Formula & Space group & Case & Theory & Remark & Result \\
\hline
rock-salt HfN & Fm-3m & neutral Hf vacancy, Hf-rich & r2SCAN & - & energy of formation 1.25 eV \\
In$_{3}$Pd$_{2}$Gd$_{3}$ & P$\bar{6}$2m & - & r2SCAN & - & mass density 8.93 g/cm3; energy above the convex hull of competing phases 37 meV atom⁻¹; E$_{coh}$ 4.20 eV/atom; density of states at the Fermi level 0.61 per eV per atom \\
Nb3Sb2Te5 & I-43m & - & r2SCAN+rVV10 & - & shear elastic modulus 73 GPa; Young modulus 176 GPa \\
YMo2Fe5Co5 & P-1 & - & r2SCAN & - & shear elastic modulus 61 GPa; Young modulus 162 GPa \\
arsenic(II) sulfide & C2/c & - & HSE06 & - & theoretical smallest valence-to-conduction band separation at the same k-point 2.53 eV \\
ditin trioxide & P2$_{1}$/c & - & r2SCAN+rVV10 & - & magnetization M 0.00 μB per atom \\
Ta$_{2}$Ca$_{4}$O$_{9}$ & P$\bar{3}$c1 & - & HSE06 & - & theoretical smallest valence-to-conduction band separation at the same k-point 6.28 eV \\
Cu$_{2}$BaSiS$_{4}$ & P3$_{1}$21 & - & a calculation of effective masses (r2SCAN on HSE06's structure, without spin-orbit coupling) & - & energy separation between the CBM and the opposite-spin conduction band edge 0.00 eV; interband spacing to the next-higher band at the electron band edge 0.18 eV; minimum energy spacing between the highest and second-highest valence bands near the band edge 0.00 eV; effective hole mass m$_{h}$* along the direction of smallest mass 1.53 mₑ; m$_{h}$* along the heaviest direction 7.34 mₑ; depth of the highest opposite-spin valence state below the valence band maximum 0.00 eV \\
GaBe$_{2}$CuSe$_{4}$ & I$\bar{4}$ & - & r2SCAN+rVV10 & - & shear elastic modulus 43 GPa; Young modulus 110 GPa \\
magnesium orthovanadate & Cmce & - & r2SCAN & - & self-trapped hole level depth 1.70 eV; energy gain upon hole self-trapping 0.60 eV \\
Pt$_{2}$Zr$_{4}$O & Fd$\bar{3}$m & - & r2SCAN & - & mean atomic volume 17.6 Å3/atom \\
Ir$_{3}$MoTi$_{4}$ & I4/mmm & (114) slab & r2SCAN & - & γ$_{surf}$ 2.45 J m-2 \\
BiPdGd & F$\bar{4}$3m & - & r2SCAN & - & magnetization M 0.00 μB per atom \\
FeGdB$_{4}$ & Pbam & (211) slab & r2SCAN & on (211), N next to Gd, H to B and Gd & r2SCAN activation energy for dissociation of adsorbed NH$_{3}$ 0.79 eV; r2SCAN dissociative adsorption energy of NH$_{3}$ (adjacent fragments) -1.16 eV; transition-state energy E$_{TS}$ for dissociative adsorption of NH$_{3}$ (r²SCAN) -0.218 eV \\
CoCr$_{9}$B$_{6}$ & I4/m & - & r2SCAN & - & largest atom-resolved magnetic moment 1.56 μB; μ$_{0M}$ 0.00 T; magnitude of the spin polarization at the Fermi level 0.00 %; ferromagnetic stabilization energy relative to the lowest competing magnetic order -21 meV per magnetic atom \\
GeSiO4 & P3121 & - & r2SCAN & - & electronic dielectric permittivity ε$_{el}$ (r2SCAN meta-GGA) 2.65 \\
BaS2 & C2/c & (10-1) surface & r2SCAN+rVV10 & - & ionisation energy 5.02 eV \\
Fe$_{2}$LiP$_{2}$ & I4/mmm & - & r2SCAN & - & degree of elongation of the equilibrium particle shape 1; particle flatness (Wulff model) 2.06; weighted surface energy of the Wulff shape 1.00 J m-2; energy of formation of a 5 nm nanocrystal -0.362 eV/atom \\
silver tetrathioarsenate & Pmn2$_{1}$ & - & DD-r2SCANH with spin-orbit coupling & - & offset of the lowest direct gap above the band gap computed with DD-r²SCANH 0.00 eV \\
PtRaSi$_{3}$ & I4mm & - & r2SCAN & - & shear elastic modulus 46 GPa; Young modulus 114 GPa \\
La$_{3}$B$_{2}$N$_{5}$ & P2$_{1}$/c & (11$\bar{1}$) slab & r2SCAN & - & γ$_{surf}$ 1.26 J m-2 \\
ordered Mg$_{0.5}$Cd$_{0.5}$SiP$_{2}$ & I$\bar{4}$ & - & r2SCAN+rVV10 & - & mass density 3.15 g/cm3; energy above the convex hull of competing phases -2 meV atom⁻¹; E$_{coh}$ 3.77 eV/atom \\
In$_{2}$Ti$_{2}$N & P$\bar{3}$m1 & - & r2SCAN+rVV10 & - & mass density 6.97 g/cm3; energy above the convex hull of competing phases 123 meV atom⁻¹; E$_{coh}$ 4.87 eV/atom; density of states at the Fermi level 0.85 per eV per atom \\
VMn$_{5}$O$_{8}$ & C2/m & - & r2SCAN+U & - & ΔG(*OH) 0.28 eV \\